Ba2LaO6Sb (Fm-3m) by DSH -> calculated lowest direct bandgap 7.125 eV
CMgZr3 (Pm-3m) by LDA -> volume per atom 18.5 Å³/atom
cubic CeO2 by PBEsol+D4 -> low-frequency dielectric constant 27.8; vs observed: static permittivity = 26 (bulk)
Ca3Sb2S4Te2 (R-3m), -0.75% biaxial strain in the (0001) plane by r²SCAN+D3(BJ) -> unit-cell parameter a 4.046 Å, unit-cell parameter c 60.28 Å, volumetric mass density 4.356 g/cc, nearest-neighbor distance averaged over all atoms 2.872 Å, shortest Ca–neighbor distance in the first coordination shell 2.829 Å, maximum distance from Ca to its first-shell neighbors 2.844 Å